Q: What does DFT-r2SCAN give for WCu2O5 (space group C2/m, #12)?
A: The largest magnetic moment from the spin density integrated over an atomic sphere is 0.64 Bohr magnetons and the energy of the lowest competing magnetic order relative to the lowest altermagnetic order is -5.9 meV per magnetic atom.

Task: estimate the r2SCAN+rVV10 result for AcCe2K3S6 (space group C2/m, #12).
Answer: largest magnetic moment from the spin density integrated over an atomic sphere 1.00 Bohr magnetons

Task: estimate the DFT-r2SCAN result for AlPdRhNi (space group F-43m, #216).
Answer: largest magnetic moment from the spin density integrated over an atomic sphere 0.88 Bohr magnetons

Task: estimate the r2SCAN+rVV10 result for MnFr2Te2 (space group Ibam, #72).
Answer: largest magnetic moment from the spin density integrated over an atomic sphere 4.33 Bohr magnetons

Q: What does DFT-r2SCAN give for ScO6P (space group P2_1/c, #14)?
A: The largest magnetic moment from the spin density integrated over an atomic sphere is 0.55 Bohr magnetons and the energy of the lowest competing magnetic order relative to the lowest altermagnetic order is -59 meV per magnetic atom.

Q: What does r2SCAN+U+rVV10 give for VInRbBr6 (space group P-31c, #163)?
A: The largest magnetic moment from the spin density integrated over an atomic sphere is 2.56 Bohr magnetons.

Q: What does DFT-r2SCAN give for CrGaSe3 (space group Pnma, #62)?
A: The largest magnetic moment from the spin density integrated over an atomic sphere is 2.94 Bohr magnetons, the average spin splitting in the highest 1 eV of occupied states is 0.017 eV, the avg. spin splitting (CBM to CBM + 1 eV) is 0.009 eV and the energy of the lowest competing magnetic order relative to the lowest altermagnetic order is 1.3 meV per magnetic atom.

Q: What does r2SCAN+U give for Fe4CaBaO8 (space group P-31m, #162)?
A: The largest magnetic moment from the spin density integrated over an atomic sphere is 3.66 Bohr magnetons, the average spin splitting in the highest 1 eV of occupied states is 0.014 eV, the avg. spin splitting (CBM to CBM + 1 eV) is 0.006 eV and the energy of the lowest competing magnetic order relative to the lowest altermagnetic order is 0.3 meV per magnetic atom.

Task: estimate the DFT-r2SCAN result for VRu2P (space group Cmcm).
Answer: largest magnetic moment from the spin density integrated over an atomic sphere 1.06 Bohr magnetons

Task: estimate the DFT-r2SCAN result for AlCrIr2 (space group I4/mmm, #139).
Answer: largest magnetic moment from the spin density integrated over an atomic sphere 2.47 Bohr magnetons

Q: What does DFT-r2SCAN give for CoZrGe (space group Pnma, #62)?
A: The largest magnetic moment from the spin density integrated over an atomic sphere is 1.18 Bohr magnetons, the average spin splitting in the highest 1 eV of occupied states is 0.042 eV, the avg. spin splitting (CBM to CBM + 1 eV) is 0.075 eV and the maximum spin polarisation of the current is 16 %.

Task: estimate the r2SCAN+rVV10 result for K3LaCe2Se6 (space group C2/m).
Answer: largest magnetic moment from the spin density integrated over an atomic sphere 1.01 Bohr magnetons